First-principles data

crystal, symmetry, system, method, remark, result
tetragonal NiPdLaGe2, P4/nmm, -, PBEsol, -, K_0 124 GPa
HfSn4S9Se, Cm, "sheet, 1 layer", rVV10, -, cleaving energy 0.3 J/m²
trigonal MnCaF6, P312, "La atom occupying a Ca lattice site, site fraction 1/6", r2SCAN, -, total spin magnetic moment of the cell 19 μ_B; highest spin magnetic moment among all atomic sites 2.727 μ_B
tetragonal GaHg2AgSe4, I-42m, -, LDA, doubtful: it includes the strain energy of another functional's geometry, formation energy per atom -0.3 eV per atom
In2PdLa3Mg3, -, "(10-10) thin film, ~13 Å thick, indexed on the ordered crystal's axes, outermost In replaced by Al", PBEsol, -, density of states within about 0.2 eV of the Fermi energy 1.117 states/eV per atom
tetragonal ZnCaBa4, P4/mmm, -, vdW-DF2, doubtful: it includes the strain energy of another functional's geometry, formation energy per atom -0.1 eV per atom
thortveitite-type manganese(II) diarsenate, -, "(110) surface plane, 15.7 Å thick film", r2SCAN, not the ground state, calculated VBM–CBM gap 1.4 eV
K2Cu3Ge5O14, P-1, "neutral O vacancy (site 1 of 7), 48-atom cell", TM, doubtful, total spin magnetic moment of the cell 2 μ_B; highest spin magnetic moment among all atomic sites 0.638 μ_B
orthorhombic Sn4Ir3RhCa2, C222, "As atom occupying a Sn lattice site (site 2 of 3), site fraction 1/12", HSE06, -, density of states within about 0.4 eV of the Fermi energy 0.386 states/eV per atom
tetragonal Co2ZrAs2, P4/nmm, "(100) surface plane, 7.9 Å thick film", r2SCAN, doubtful: it includes the strain energy of another functional's geometry, E_surf 1.1 J/m²
monoclinic InCd2CuSe4, Cm, -, PBEsol, -, cell volume per atom 26 Å³/atom
Cu2SiSe3, Cc, "(010) surface, 11.6 Å film", HSE06, -, calculated VBM–CBM gap 1.1 eV
orthorhombic Cu2CaO3, Pmmn, "(100) surface plane, 8.1 Å thick film", PBEsol+U, -, calculated direct band gap 0.555 eV
trigonal TlScGeBr6, P312, -, TM, doubtful, electron effective mass 2.98 m₀
hexagonal CuPdBa2P2, P-6m2, "(11-20) surface plane, 8.3 Å thick film", GAM, -, calculated VBM–CBM gap 0.0 eV
BaPt2As2, I4/mmm, -, r2SCAN, -, unit cell dimension a 4.716 Å; lattice parameter c 9.833 Å